Simulation summary

half-Heusler PtHfGe in F-43m, #216, (110) face, film thickness 4.3 Å by DFT (PBEsol) => electron affinity 3.97 eV
rhombohedral MgGaAlO4 in R3m, #160, (11-20) face, film thickness 6.3 Å by SCAN => electron affinity 3.51 eV
In3Al3Se4S2, sheet by DFT (r2SCAN) (remark: doubtful) => electron affinity 3.95 eV
trigonal ordered Ge0.75Si0.25 in P3m1, #156, (11-20) face, 11.8 Å layer with hydrogen surface passivation by hybrid DFT (HSE06) => electron affinity 3.25 eV